amorphous HfO2 film surface with an areal OH density of 6.7/nm², reaction [C2H3O2]* + HfCp2Me2 → Me* + [C2H3O2]Hf(C5H5)2Me* (HfCp2Me2 = bis(cyclopentadienyl)dimethylhafnium) at a full inhibitor layer of acetic acid (bound by AcOH + OH* → C2H3O2* + H2O; 6.7 per nm²), 1.19 nm² cell, gas at 10 Pa / transition-state theory on ωB97M-V//r2SCAN+rVV10 (remark: not checked against measurements; from a constrained structure, not a true saddle; one patch of a glass that a learned potential made; the product can fall back, so it assumes a further step that takes 1 s; with estimated vibrations) / log10(net TOF / s⁻¹) at 150 °C, without competing reactions -26.0 / log10(net TOF / s⁻¹) at 250 °C, without competing reactions -24.0 / log10(net TOF / s⁻¹) at 350 °C, without competing reactions -22.7
amorphous In-Ga-Zn oxide (In:Ga:Zn = 1:2:1), O atom (bonded to 1 In and 2 Ga at 1.85 to 2.22 Å), defect-free, quenched sample 2 / r2SCAN with semicore states (remark: such values missed their lab check; a learned potential made the glass) / C_Q(¹⁷O) 6.37 MHz